compound	system	functional	remark	log_10 k(300 °C) for barrier crossing by the adsorbed reactant (k in s⁻¹)	log_10 k(400 °C) for barrier crossing by the adsorbed reactant (k in s⁻¹)
OH-terminated α-cristobalite SiO2(101) with 4.9 OH nm⁻² as single silanols	reaction O-SiH2(SiH3)* + NH3 → O-SiH2(NH2)* + SiH4 (co-reactant's ligand exchange; following O-H* + Si3H8 → O-SiH2(SiH3)* + SiH4; the grafted Si is bonded to one O of the surface), 1.63 nm² cell	transition-state theory on rev-vdW-DF2//r2SCAN+rVV10	r2SCAN+rVV10 missed its lab check on barriers; a higher saddle may lie on the way	-2.3	-0.2